Computed values

PdPt₃ (Pm3̄m) was studied in PET-OMat-S (machine-learned potential), where its longitudinal acoustic velocity (polycrystalline average) equals 3.888 km s⁻¹, its aggregate shear-wave velocity VS equals 1.500 km s⁻¹ and its ΘD (elastic) equals 203.1 K. Cs4GaVAs4 (I222) was studied in GGA-PBEsol, where its atomic volume equals 35 Å^3/atom. Within GGA-PBE, PbNi₃SnS₂ (R3̄m) (under biaxial strain of +2.4% in the (0001) plane) is found to have a cell parameter a of 5.657 angstrom, a unit-cell parameter c of 13.59 angstrom, a theoretical density of 7.488 g/cm^3, a ⟨dNN⟩ of 2.368 angstrom, a shortest center-to-vertex distance in the Sn coordination polyhedron of 2.829 angstrom and a longest Sn–neighbour distance in the first coordination sphere of 2.829 angstrom. Within DFT-LDA, titanium dioxide (Pnma) (under biaxial strain of +1.5% in the (001) plane) (remark: doubtful) is found to have a hole eff. mass (directional harmonic avg.) of 1.962 m₀. As measured, unstrained TiO2 (anatase, I41/amd) has a hole mass of 0.8 m_e.